triclinic C14H17N3O4S (P-1)
functional: HSE
computed band-gap energy: 2.82 eV